Calculated properties

1. Sb$_{2}$S$_{3}$ (#12), Ge at the Sb position (Ge$_{\mathrm{Sb}}$) (3-fold site), 1 in 12: rev-vdW-DF2 calculated widest gap near the Fermi level 0.535 eV, calculated gap between filled and empty levels 0.000 eV [observed: undoped Sb2S3 (Pnma): band gap = 1.78 eV (298 K, direct)]
2. AlSb, (110) thin film, about 9 Å thick, with As for the outermost Sb: DFT-PBEsol electron affinity 4.26 eV
3. Se5S (C2), Br substituting for Se (site 1 of 3), 1 in 30: PBE+D3(BJ) calculated gap between filled and empty levels 0.196 eV
4. Ga2SeS (P-6m2), neutral S-on-Se antisite, 32-atom cell, from the pure elements: DFT (LDA) (remark: doubtful: it includes the strain energy of another functional's geometry) defect formation energy -0.34 eV